Calculated properties

* Na2NpVO6 (C2/m): r²SCAN+U electric field gradient V_zz at Na -0.66 ×10²¹ V/m², EFG asymmetry (Na) 0.17, modulus of the sodium nuclear quadrupole coupling e²Qq/h 1.65 MHz, highest nuclear quadrupole resonance frequency of sodium 0.829 MHz, electric field gradient V_zz at V -1.94 ×10²¹ V/m², EFG asymmetry (V) 0.03
* Al2CO (aluminum monoxycarbide) (P-4m2): r2SCAN meta-GGA electric field gradient V_zz at Al -6.49 ×10²¹ V/m², EFG asymmetry (Al) 0.25, modulus of the aluminum nuclear quadrupole coupling e²Qq/h 23.0 MHz, highest nuclear quadrupole resonance frequency of aluminum 6.81 MHz, electric field gradient V_zz at C 1.11 ×10²¹ V/m², EFG asymmetry (C) 0.00
* MgAg5Au4 (P-1): r2SCAN meta-GGA electric field gradient V_zz at Mg 0.52 ×10²¹ V/m², EFG asymmetry (Mg) 0.79, modulus of the magnesium nuclear quadrupole coupling e²Qq/h 2.51 MHz, highest nuclear quadrupole resonance frequency of magnesium 0.687 MHz
* Rh3InC (Pm-3m): r2SCAN meta-GGA electric field gradient V_zz at Rh 1.07 ×10²¹ V/m², EFG asymmetry (Rh) 0.00, electric field gradient V_zz at In 0.00 ×10²¹ V/m², electric field gradient V_zz at C 0.00 ×10²¹ V/m²
* Mg8PtGa2 (C2/m): r2SCAN meta-GGA electric field gradient V_zz at Ga 3.02 ×10²¹ V/m², EFG asymmetry (Ga) 0.69, modulus of the gallium nuclear quadrupole coupling e²Qq/h 12.5 MHz, highest nuclear quadrupole resonance frequency of gallium 6.72 MHz
* C15H17NO2S (P21): r²SCAN+rVV10 electric field gradient V_zz at N -10.1 ×10²¹ V/m², EFG asymmetry (N) 0.34, modulus of the nitrogen nuclear quadrupole coupling e²Qq/h 4.98 MHz, highest nuclear quadrupole resonance frequency of nitrogen 4.15 MHz, electric field gradient V_zz at S 2.92 ×10²¹ V/m², EFG asymmetry (S) 0.36
* Sr2LaIr (P3m1): r2SCAN meta-GGA electric field gradient V_zz at La 3.87 ×10²¹ V/m², EFG asymmetry (La) 0.00, modulus of the lanthanum nuclear quadrupole coupling e²Qq/h 19.3 MHz, highest nuclear quadrupole resonance frequency of lanthanum 4.14 MHz
* La2Au4GaSi3 (P-4m2): r2SCAN meta-GGA electric field gradient V_zz at La 5.03 ×10²¹ V/m², EFG asymmetry (La) 0.49, modulus of the lanthanum nuclear quadrupole coupling e²Qq/h 25.0 MHz, highest nuclear quadrupole resonance frequency of lanthanum 5.24 MHz, electric field gradient V_zz at Ga -7.04 ×10²¹ V/m², EFG asymmetry (Ga) 0.00
* Au14InAl (Amm2): r2SCAN meta-GGA electric field gradient V_zz at In -0.80 ×10²¹ V/m², EFG asymmetry (In) 0.78, modulus of the indium nuclear quadrupole coupling e²Qq/h 14.9 MHz, highest nuclear quadrupole resonance frequency of indium 2.35 MHz, electric field gradient V_zz at Al -1.28 ×10²¹ V/m², EFG asymmetry (Al) 0.96
* K2LaAcS4 (P2/m): r²SCAN+rVV10 electric field gradient V_zz at La 5.43 ×10²¹ V/m², EFG asymmetry (La) 0.16, modulus of the lanthanum nuclear quadrupole coupling e²Qq/h 27.0 MHz, highest nuclear quadrupole resonance frequency of lanthanum 5.78 MHz, electric field gradient V_zz at Ac 14.9 ×10²¹ V/m², EFG asymmetry (Ac) 0.25
* MgCuSn (P-62m): r2SCAN meta-GGA electric field gradient V_zz at Mg 0.43 ×10²¹ V/m², EFG asymmetry (Mg) 0.02, modulus of the magnesium nuclear quadrupole coupling e²Qq/h 2.05 MHz, highest nuclear quadrupole resonance frequency of magnesium 0.616 MHz, electric field gradient V_zz at Sn -12.2 ×10²¹ V/m², EFG asymmetry (Sn) 0.92
* La2NiSb (Pnma): r²SCAN+rVV10 electric field gradient V_zz at Ni 10.6 ×10²¹ V/m², EFG asymmetry (Ni) 0.74, modulus of the nickel nuclear quadrupole coupling e²Qq/h 41.6 MHz, highest nuclear quadrupole resonance frequency of nickel 22.6 MHz, electric field gradient V_zz at Sb -4.56 ×10²¹ V/m², EFG asymmetry (Sb) 0.74
* PdRhTe (P21/m): r2SCAN meta-GGA electric field gradient V_zz at Pd -2.78 ×10²¹ V/m², EFG asymmetry (Pd) 0.10, modulus of the palladium nuclear quadrupole coupling e²Qq/h 44.3 MHz, highest nuclear quadrupole resonance frequency of palladium 13.3 MHz, electric field gradient V_zz at Rh 2.37 ×10²¹ V/m², EFG asymmetry (Rh) 0.15
* KInGe (P4/nmm): r2SCAN meta-GGA electric field gradient V_zz at K 0.17 ×10²¹ V/m², EFG asymmetry (K) 0.00, modulus of the potassium nuclear quadrupole coupling e²Qq/h 0.255 MHz, highest nuclear quadrupole resonance frequency of potassium 0.127 MHz, electric field gradient V_zz at In -5.35 ×10²¹ V/m², EFG asymmetry (In) 0.00
* ordered TiGe1.5Si0.5 (C2221): r2SCAN meta-GGA electric field gradient V_zz at Si -3.87 ×10²¹ V/m², EFG asymmetry (Si) 0.41
* RaBOF3 (P21/c): r2SCAN meta-GGA electric field gradient V_zz at O 10.0 ×10²¹ V/m², EFG asymmetry (O) 0.45, modulus of the oxygen nuclear quadrupole coupling e²Qq/h 6.19 MHz, highest nuclear quadrupole resonance frequency of oxygen 1.79 MHz